Computed values

r2SCAN with a full core hole run on amorphous indium gallium zinc oxide with an atomic ratio of In:Ga:Zn = 4:2:3, O atom (neighbours In at 2.16 Å (which has 5 O), In at 2.27 Å (5 O), In at 2.29 Å (6 O), In at 2.38 Å (6 O); 2.02 Å from the defect) at an O vacancy (charge +2; the missing O was bonded to 3 In and 1 Ga; nearest metals In at 2.0 Å, In at 2.4 Å, In at 2.7 Å, Ga at 2.9 Å and In at 3.2 Å) (remark: such values missed their lab check; a learned potential made the glass) finished: shift of the onset of the O K-edge absorption (relative to the same atom without the defect) = -0.24 eV, shift of the centroid of the O K-edge absorption (relative to the same atom without the defect) = -0.38 eV
LDA run on tetragonal (P42/nmc) Hf0.5Zr0.5O2 with Ba on 9.38% of the cation sites and compensating vacancies on 4.69% of the O sites, stress-free, one quasi-random Zr15Hf14Ba3O61 cell (remark: the same calculation in r2SCAN+rVV10 missed its lab check; the tetragonal cell is distorted, and is tetragonal only on average) finished: mean static permittivity (at fixed strain) = 29.2, lowest principal static permittivity (at fixed strain) = 25.4, middle principal static permittivity (at fixed strain) = 29.5, highest principal static permittivity (at fixed strain) = 32.8
HSE06 on r2SCAN geometries run on amorphous In-Ga-Zn oxide (In:Ga:Zn = 3:2:1), Ga atom (bonded to 4 O; 2.70 Å from the defect) at interstitial H (charge +1; as a hydroxyl; nearest metals Ga at 2.4 Å, Ga at 2.7 Å, In at 2.8 Å, Ga at 3.1 Å and Ga at 3.4 Å) (remark: such values missed their lab check; a learned potential made the glass) finished: quadrupole coupling C_Q of ⁷¹Ga = -15.5 MHz
r2SCAN+rVV10 run on perovskite SrHfO3 with 2 substitutional Ta_Hf and 1 V_Sr in 8 formula units, space group P1, fully optimized lattice, most stable atomic arrangement found (remark: not checked against measurements) finished: share of O in the valence band edge = 0.96, share of Ta in the conduction band edge = 0.45, share of Hf in the conduction band edge = 0.39, share of O in the conduction band edge = 0.08, share of Sr in the conduction band edge = 0.07
transition-state theory on PBE0-D3(BJ) run on gas-phase reaction NbF5 + H2 → NbHF4 + HF (remark: not checked against measurements; the saddle lies below the separated products) finished: log10 of the rate per molecule in s⁻¹ under 100 Pa of the co-reactant (200 °C) = -11.3, log10 of the rate per molecule in s⁻¹ under 100 Pa of the co-reactant (300 °C) = -8.6, log10 of the rate per molecule in s⁻¹ under 100 Pa of the co-reactant (400 °C) = -6.7
ωB97X-D3(BJ) run on gaseous MoO2Cl2(SMe2)⁻, doublet, anion of: dichloro(dimethyl sulfide)dioxomolybdenum finished: largest Cl-Mo-O angle = 119 degrees, smallest Cl-Mo-S angle = 82 degrees, largest Cl-Mo-S angle = 175 degrees, O-Mo-O angle = 120 degrees, smallest O-Mo-S angle = 82 degrees, largest O-Mo-S angle = 83 degrees
r2SCAN-D4//ωB97X-D3(BJ) run on gaseous ZnMe(nBu), name: butyl(methyl)zinc (remark: this method's mean absolute error is over its lab check's limit) finished: vertical ionization energy = 8.56 eV
rev-vdW-DF2 run on H2* + F* → HF* + H* on the Si-terminated PtSi(011) surface (b < a < c) (remark: this method missed its lab check) finished: activation barrier from the separately adsorbed reactants = 1.64 eV